We ran r2SCAN+rVV10 on ZrSnS<sub>4</sub> [No. 164] and found that its mean atomic volume is 23 Å³ per atom. When MoSTe [No. 186] is calculated with PBE+D3(BJ), the mean atomic volume is 20 Å³ per atom.